- Rh(100) surface carrying 7.0 adsorbed oxygen atoms per nm², with no termination before adsorption, A = 1.15 nm² per surface cell: RPBE//r²SCAN+rVV10 (remark: r2SCAN+rVV10 missed its lab check on level shifts) work function 5.42 eV, work function change relative to the unmodified surface 0.50 eV
- In-Zn-O in the amorphous phase (In:Zn at. ratio 5:1), In atom (bonded to 5 O; to 6 O without the defect; 2.61 Å from the defect) at an O vacancy (charge 0; the missing O was bonded to 3 In and 1 Zn; nearest metals In at 1.8 Å, Zn at 2.4 Å, In at 2.6 Å, In at 2.7 Å and In at 3.0 Å): LAK on r²SCAN geometries (remark: such values missed their lab check, which had only other elements; a learned potential made the glass; it may ionize in a larger cell) ¹¹⁵In NMR quadrupolar coupling parameter C_Q 142 MHz
- GaInO4Zn (P2/m), selenium substitutional on oxygen, Ga and Zn ordered in rows, charge 0, on the O site with 1 Ga at 1.94 Å and 3 In at 2.21 to 2.23 Å, atom: O with 2 Ga at 1.90 to 1.92 Å and 2 Zn at 2.05 Å, 4.2 Å from the defect: HSE06 ΔSCF on r²SCAN geometries (remark: such values missed their lab check) O 1s BE shift referenced to the same crystallographic site in the pristine host 0.33 eV, O 1s binding energy minus its site-averaged value in the defect-free lattice 0.40 eV
- bixbyite In2O3, pair made of a zinc substitutional on indium and the hydrogen interstitial, charge +1, spin 1/2, on the In site with 6 O at a mean 2.19 Å, about C1 symmetry, nucleus: O with 4 In at 2.14 to 2.29 Å, 2.66 Å from the atom with the most spin: PBEsol on HSE06 geometries isotropic part of the ¹⁷O hyperfine tensor -7.17 MHz, electron–nuclear dipolar coupling constant T for ¹⁷O (A∥ = A_iso + 2T) -22.6 MHz, electric quadrupole interaction constant eQV_zz/h of O-17 -1.52 MHz, N↑ − N↓ in the atom's Voronoi cell 0.142 electrons
- methylated amorphous SiO2 with 2.8 Si-CH3/nm² and 1.4 OH/nm² (model of SiOCH), (dimethylamino)dimethyl(octyl)silane adsorbed, slab cell with a surface area of 2.90 nm²: rev-vdW-DF2//r²SCAN+rVV10 (remark: not checked against measurements; one patch of a glass that a learned potential made; the slab may have a lower form) molecular ΔE_ads (negative for binding) -1.01 eV
- the aqueous conversion of [Cu(C2H8N2)(H2O)]⁺ (distorted trigonal planar, singlet, ligand bound by 2 amine N) to [Cu(C2H8N2)(H2O)2]⁺ (T-shaped, singlet, ligand bound by 1 amine N), balanced by liquid water; ligand, in any protonation state: ethylenediamine: LC-ωPBE-D3(BJ)/SMD//B3LYP-D4 with no outer waters (remark: not checked against measurements) standard Gibbs free energy change at 25 °C 31.3 kJ mol⁻¹
- CMo (P-6m2), copper diffusing by the vacancy mechanism, C sublattice, paired with V_C, rich limits at the elemental references or the onset of spontaneous vacancy formation, other compounds not considered: r2SCAN (remark: this method missed its lab check; diffusion in real samples may be far faster) Ea for diffusion, equilibrium cv, Mo-rich 3.37 eV, Ea for diffusion, equilibrium cv, C-rich 3.80 eV
- CH3C(CH3)NH adsorbed on Mo(110): optB88-vdW//rev-vdW-DF2 (remark: the same calculation in rev-vdW-DF2 missed its lab check on binding energies) harmonic Gibbs free energy of adsorption at 10 Pa and 200 °C -0.73 eV, harmonic Gibbs free energy of adsorption at 10 Pa and 300 °C -0.44 eV, harmonic Gibbs free energy of adsorption at 10 Pa and 400 °C -0.16 eV
- the aqueous cleavage of the Si-O bond of Si(OSiH3)2(OH)-OSiH3 (a cluster model of SiO2) by HCl, 3 further explicit waters, etchant at 1 mol/L, its parts already together, direct path with no adduct: r²SCAN-D4/SMD//B3LYP-D4 (remark: this method missed its lab check; the change with temperature is unreliable) base-10 logarithm of the per-bond Eyring rate in s⁻¹ at 80 °C and a pre-associated etchant concentration of 1 mol L⁻¹ -2.7
- reaction Co(CO)3(NO)(g) + 2 SiH3CH3(g) → CoSi2(s) + 3 CO(g) + 2 H2(g) + NO(g) + 2 CH4(g): ωB97M(2) with measured sublimation enthalpies and rev-vdW-DF2's formation energy of the solid (remark: the same calculation in ωB97M-V missed its lab check) ΔH_298K for the reaction 2.11 eV
- clean MgO(100), recoil ejection of O from the surface, single trajectory, topmost O bonded to 5 Mg atoms of the slab and given 11.16 eV of kinetic energy along the outward normal, 1.41 nm² supercell, T = 0 K: r²SCAN molecular dynamics surface-normal KE of O (t = 4.7 fs) 10.38 eV, surface-normal KE of O (t = 9.7 fs) 8.54 eV, surface-normal KE of O (t = 14.36 fs) 6.59 eV, surface-normal KE of O (t = 20.94 fs) 4.40 eV, surface-normal KE of O (t = 29.06 fs) 2.86 eV, surface-normal KE of O (t = 37.31 fs) 1.97 eV
- In-Ga-O in the amorphous phase (In:Ga at. ratio 1:2), Ga atom (bonded to 4 O; 3.35 Å from the defect) at interstitial H (charge -1; as H on metal; nearest metals Ga at 1.8 Å, In at 1.9 Å, In at 2.7 Å, Ga at 2.9 Å and Ga at 3.4 Å): LAK on r²SCAN geometries (remark: such values missed their lab check; a learned potential made the glass; usually not the lowest form at this charge) ⁷¹Ga C_Q -12.4 MHz
- the gas-phase reaction Ca(OtBu)2 → Ca(OH)(OtBu) + Me2C=CH2: transition-state theory on PBE0-D3(BJ) (remark: not checked against measurements) lg(k∞/s⁻¹) at T = 200 °C -15.3, lg(k∞/s⁻¹) at T = 300 °C -10.3, lg(k∞/s⁻¹) at T = 400 °C -6.7
- rutile SnO2 (P42/mnm), Sb on Sn's site, charge +1: r2SCAN (remark: such values missed their lab check, which had only other elements) initial-state chemical shift of the Sn 3d binding energy with respect to the defect-free host, averaged over 2 atoms located 3.2 Å from the center of the defect 0.50 eV, initial-state chemical shift of the Sn 3d binding energy with respect to the defect-free host, averaged over 3 atoms located 3.7 Å from the center of the defect 0.36 eV
- polar orthorhombic Hf0.5Zr0.5O2 (space group 29) with cation-site Sc at 12.5% and compensating O vacancies on 3.12% of the O sublattice, (111)-oriented film at 0% biaxial strain, single Hf14Zr14Sc4O62 special quasirandom structure: r²SCAN+rVV10 average Born effective charge of Sc 3.93 e, average Born effective charge of Hf 5.19 e, average Born effective charge of Zr 5.29 e, average Born effective charge of O -2.62 e
- breakdown of Al(C2H5)2Cl already adsorbed on Al/Rh-terminated RhAl(110) into Al(C2H5)Cl* and C2H5*: RPBE//rev-vdW-DF2 (remark: this method puts whole depositions too far uphill) surface reaction energy ΔE, each adsorbate in its own cell -0.26 eV
- amorphous InGaZnO_x (In/Ga/Zn molar ratio 3/2/1), In atom (neighbours O at 2.11, 2.13, 2.17, 2.18, 2.20 and 2.61 Å; nearest metal Zn at 3.14 Å; 3.73 Å from the defect) at an O vacancy (charge +1; the missing O was bonded to 2 In and 2 Ga; nearest metals In at 2.1 Å, Ga at 2.3 Å, In at 2.3 Å, Ga at 2.4 Å and In at 3.0 Å): LAK on r²SCAN geometries (remark: a learned potential made the glass; it may ionize in a larger cell; this form is never the stable one in HSE06) s-projected atomic spin population (PAW sphere) 0.006 electrons, p contribution to the atom's net spin in its projector augmented-wave (PAW) sphere 0.000 electrons, nd↑ − nd↓ in the atom's PAW sphere 0.000 electrons
- the reaction Ti(CH3)Cl3* + SiCl3* → Ti(CH3)Cl2* + SiCl4* on Si-terminated C54-TiSi2(111): harmonic transition-state theory on rev-vdW-DF2 (remark: this method missed its lab check on barriers; only an estimate, as no saddle converged) log10 of the forward rate constant in site⁻¹ s⁻¹ at 200 °C and unit coverages -1.9, log10 of the forward rate constant in site⁻¹ s⁻¹ at 300 °C and unit coverages 0.6, log10 of the forward rate constant in site⁻¹ s⁻¹ at 400 °C and unit coverages 2.3
- [Ru(C2H3N3)(H2O)5]³⁺(aq), octahedral, doublet, ligand bound by 1 ring N, protonated at ring N; ligand, in any protonation state: 1,2,4-triazole: B3LYP-D4/C-PCM with no outer waters highest normal-mode frequency (harmonic) 3786 cm-1
- gaseous bis(pentamethylcyclopentadienyl)strontium (Sr(C5Me5)2), Sr atom (bonded to 10 C), isolated gas-phase molecule: PBEsol ΔSCF on r²SCAN+rVV10 geometries (remark: its lab check passed, but lacked some of these elements) core-level Sr 3d5/2 binding-energy shift (relative to Sr bonded to 10 C in gaseous SrCp2) -0.96 eV
- monoclinic (P21/c) ZrO2 with Ge on 12.5% of cation sites, the dopants filling adjacent cation planes in turn, normal to the polar phase's b axis, unstrained Zr28Ge4O64 supercell: r2SCAN (remark: not checked against measurements; the monoclinic phase is strongly distorted) average high-frequency dielectric constant ε∞ 4.76
- reaction InF(OH)(g) + e⁻ → In(OH)(g) + F⁻(g): r²SCAN-D4//ωB97X-D3(BJ) (remark: not checked against measurements) thermochemical threshold at 0 K -0.23 eV
- bare Co(0001), surface Co atom (bonded to H and 9 Co, and to B of the adsorbate; level with the adsorbate-free surface's top heavy atom; one of 2 alike) beside reacted B2H6 (split into B2H5 (on Co) and H (on Co)), coverage 1.19 per nm²: r²SCAN ΔSCF on r²SCAN+rVV10 geometries (remark: its lab check passed, but had no case like this; its calibration, in a metal, may not carry over; other products may be lower; about the mean of a spin-split line) Co 2p3/2 core-level binding energy relative to EF (calibrated against one experimental peak) 778.43 eV
- an isolated pair of neutral Rb and In atoms, lowest electronic state found, classical scattering by the repulsive part of the potential, by centre-of-mass energy: scalar-relativistic Hartree-Fock (remark: not checked against measurements) MTCS at 100 eV 5.28 Å², MTCS at 300 eV 3.22 Å², MTCS at 1000 eV 1.80 Å², MTCS at 3000 eV 0.939 Å²